Calculated properties

ordered Ba0.5Sr0.5Cd2 (F-43m, no. 216) by r2SCAN+rVV10 → DOS near EF (about ±0.4 eV) 0.664 states/eV per atom
ordered In0.5Al0.5Se (P-1, no. 2) by PBEsol → atomic volume 25.9 Å3/atom
Ta3Mo2 (I4/mmm), Mn substituting for Mo, 1 in 10 by r²SCAN → DOS near EF (about ±0.4 eV) 0.822 states/eV per atom
PdSe2 (P21/c), Pt substituting for Pd, 1 in 12 by rVV10 → ΔE_sub 0.00 eV
potassium sodium bismuth bromide KNa2BiBr6 (R3, no. 146), neutral native K interstitial, 30-atom supercell, elemental reference states by HSE06 (remark: doubtful: it includes the strain energy of another functional's geometry) → ΔEf -0.67 eV
OII-HfO2 (010) surface, slab thickness = 6.6 Å by PBEsol → valence band maximum below the vacuum level 7.91 eV
Ba2PtAuAl4 intermetallic, (010) thin film, ~8 Å thick, indexed on the ordered crystal's axes, outermost Al replaced by Ga by PBEsol → average nearest-neighbour interatomic distance 2.701 Å, z_max − z_min of the atomic positions 6.577 Å, nearest-neighbour distance from a substitution site to the rest of the slab 2.526 Å
cesium rubidium mercury fluoride CsRbHgF6 (P3m1, no. 156), neutral F vacancy (3-fold site), 27 atoms per supercell by r²SCAN (remark: doubtful: the cells may differ in a second way, such as a distortion that only some of them made, so their differences needn't come from the stated change) → DOS near EF (about ±0.4 eV) 0.540 states/eV per atom